## niobium monoxide, (110) thin film, thickness ~10 Å, W replacing the outermost Nb atoms
LDA results
density of states within about 0.2 eV of the Fermi level: 0.637 states/eV per atom

## CoC4N2H4Cl2, sheet
HLE17 results
largest spin moment on one atom: 0.921 μB

## YNiAlGa (space group Cmc2_1, no. 36)
HSE06 results
theoretical band gap: 0.00 eV

## Sr3PdSn3Bi2, (10-10) thin film, thickness ≈ 14 Å, indices referred to the ordered cell, Eu substituted for the outermost Sr
HSE06 results
density of states within about 0.2 eV of the Fermi level: 0.245 states/eV per atom
spin polarisation near the Fermi level: -2.20 %
largest spin moment on one atom: 6.967 μB